alpha-VIr (Cmmm), +1.2% uniaxial strain along [010] by AM05 → electronic DOS in a window of about ±0.2 eV centered on the Fermi energy 0.693 states/eV per atom, ⟨v$_{F}$⟩ 2.598 10⁵ m/s
BeAg2GeS4 (I-42m), on the lattice of BeAg2SnS4 by DD-r2SCANH+SOC → calculated E$_{g}$ 2.00 eV
In$_{3}$AlN$_{3}$As (#8) by PBEsol → average volume per atom 16.5 Å3/atom
Rb$_{2}$LiAsF$_{6}$ (#225) by PBEsol → E$_{f}$ -2.56 eV per atom
RbIBr$_{2}$ (#166) by PBEsol → ⟨ε$_{∞}$⟩ 3.951, directionally averaged long-wavelength refractive index 1.988, optical anisotropy Δn (n$_{e}$ − n$_{o}$) 0.641
IrPdCuAl (#216) by SCAN → electronic DOS in a window of about ±0.2 eV centered on the Fermi energy 0.361 states/eV per atom, ⟨v$_{F}$⟩ 5.765 10⁵ m/s
Si$_{9}$C (#160) by r²SCAN → a-axis lattice constant 3.712 Å, unit-cell edge length c 45.78 Å, crystallographic density D$_{x}$ 2.414 g cm⁻³, mean distance to the closest neighbouring atom 2.217 Å
CaAg$_{2}$Se$_{2}$ (#164) by vdW-DF2 → calculated lowest direct bandgap 0.388 eV
Nb$_{5}$Mn (#65) by r²SCAN → crystallographic density D$_{x}$ 8.583 g cm⁻³, mean distance to the closest neighbouring atom 2.693 Å, a-axis lattice constant 4.654 Å, b-axis length 13.45 Å, unit-cell edge length c 3.211 Å, avg. NN distance at the Mn site (8 neighbors) 2.734 Å
LaPt$_{3}$Al$_{2}$ (#191) by rMS-RPBEl → electronic DOS in a window of about ±0.2 eV centered on the Fermi energy 0.327 states/eV per atom
BaSnTe$_{2}$ (#166) by HSE06 → E$_{f}$ -1.09 eV per atom
LiRhF$_{4}$ (#65), under uniaxial strain of +2.4% in the [010] direction by HSE06 → calculated lowest direct bandgap 4.013 eV, energy relative to the unstrained structure 0.509 meV atom⁻¹, tension-positive uniaxial stress 0.511 GPa